Within r2SCAN+D3(BJ), Hf3Zr3S2Se10 (Cm) is found to have a mixing energy relative to Zr3SSe5 and Hf3SSe5 in the P31m structure of 0.782 meV per atom. Hf5ZrS2Se10 (P1) was studied in B3LYP (remark: doubtful: it includes the strain energy of another functional's geometry), where its mixing energy relative to Zr3SSe5 and Hf3SSe5 in the P31m structure equals 0.207 meV per atom.